DFT results

With r2SCAN+rVV10, we obtain for the band of the C-C stretch of CH3 bonded to C (mixed with the Si-O stretch of O bonded to C and Si; O-C stretch of CH2 bonded to C and O; one mode per cell) at the reacting site after the step O-H* + SiMe3(OEt) → O-SiMe2(OEt)* + CH4 on low-cristobalite SiO$_2$(101) (single-silanol coverage: 4.9 nm⁻²) (slab model with a cell area of 1.6 nm²) (remark: not checked against measurements; the product may have lower forms) an infrared intensity per cell for polarization perpendicular to the surface of 15 km/mol.